Computed values

We ran PBE0-D3(BJ) on r²SCAN+rVV10 geometries on the reaction B-O + NH3 → B-NH2 + H-O of one molecule with one B-O bond in borosilicate glass with four B to 15 Si (modelled as Si30B8O72) (at one 1.37 Å bond picked for a low transition state, with the attacked B bonded to 3 O, and the leaving O to 1 B and 1 Si at an angle of 124° to the bond) (remark: the same calculation in r2SCAN+rVV10 missed its lab check on reaction energies; the glass is a bond-switching model) and found that its reaction energy (from the free gas and the empty glass, negative if favourable) is -0.44 eV.
We ran rev-vdW-DF2 on the surface reaction O2_ads → 2 O_ads at the N/Ti-terminated (100) surface of TiN (remark: not checked against measurements) and found that its reaction energy (each species adsorbed separately) is -3.04 eV.
We ran HSE06-D3(BJ)//r²SCAN+rVV10 with a CCSD(T) cluster correction on the reaction SiHCl(g) → SiHCl* (addition to dangling bonds; the Si atom bridges the two sites) at two bonded surface atoms (bare Si and bare Si) on Si(110) surface with all other surface sites capped by H (surface supercell of 1.25 nm²) (remark: not checked against measurements) and found that its reaction energy (from the separated reactants to the product) is -2.80 eV.
We ran rev-vdW-DF2 on r²SCAN+rVV10 geometries on the reaction Hf-O + HCl → Hf-Cl + H-O of one molecule with one Hf-O bond in a-HfSiO4 (attack at the Hf of one HfO6 unit, on a typical 2.11 Å bond whose leaving O is linked to 1 Si and 2 Hf at 92° and 135° to it) (remark: the same calculation in r2SCAN+rVV10 missed its lab check on reaction energies; a learned potential made the glass; other bonds change too; the search is unsure in glasses with a metal; the attacked bond doesn't fully break) and found that its reaction energy (from the free gas and the empty glass, negative if favourable) is 0.86 eV.
We ran RPBE//rev-vdW-DF2 on the reaction MoO3* → MoO2* + O* on Mo(111) (remark: this method puts whole depositions too far uphill) and found that its reaction energy (each species adsorbed separately) is 0.85 eV.
We ran r²SCAN+rVV10//rev-vdW-DF2 on the dissociation of adsorbed RuCl2(CO)2 into adsorbed RuCl(CO)2 and Cl on Ru(0001) (remark: this method puts whole depositions too far uphill) and found that its reaction energy (each species adsorbed separately) is -0.02 eV.
We ran optB88-vdW//rev-vdW-DF2 on the surface reaction Al(C2H5)3(ads) + RuF5(ads) → Al(C2H5)3F(ads) + RuF4(ads) on Al-terminated RuAl(100) (remark: this method puts whole depositions too far uphill) and found that its reaction energy (each species adsorbed separately) is -2.07 eV.
We ran r²SCAN on r²SCAN+rVV10 geometries on the reaction Si-C + H2O → Si-OH + H-C of one molecule with one Si-C bond in hydrogenated amorphous silicon carbide (a-SiC:H, 42 at.% H, Si40C44H60 cell) (at a 1.86 Å scissile bond chosen as representative, where the attacked silicon has 1 H and 3 C ligands and the leaving carbon binds 4 Si, its other bonds at 95°, 104° and 109° to this one) (remark: the same calculation in r2SCAN+rVV10 missed its lab check on reaction energies; the glass is a bond-switching model) and found that its reaction energy (from the free gas and the empty glass, negative if favourable) is 0.75 eV.